DFT results

[PBE] ZrNb₃O₈ [No. 8], on the lattice of ZrTi3O8 (remark: doubtful: the result may have an error that comes from the set-up or the analysis): average distance from the Nb site to the atoms in its nearest-neighbour shell = 1.989 Å
[PBE] NbSi₃C₂Ge₂ [No. 8]: average distance from the Nb site to the atoms in its nearest-neighbour shell = 2.261 Å
[LDA] Nb4PtZn [C2/m]: average distance from the Nb site to the atoms in its nearest-neighbour shell = 2.951 Å